Calculated properties

- clean Si(100)-p(2×2) with buckled dimers, surface Si atom (bonded to 3 Si, and to Zr of the adsorbate; 0.2 Å below the adsorbate-free surface's top heavy atom; one of 2 alike) beside intact adsorbed ZrCl4, at a coverage of 0.85/nm²: r2SCAN+rVV10 (remark: partly dissociated, with a bond stretched by over 18%; at best metastable, as a reacted form is lower) shortest Si–Si bond 2.35 Å, Si-Si bond length (max) 2.43 Å, bond length between surface Si and adsorbate Zr 2.74 Å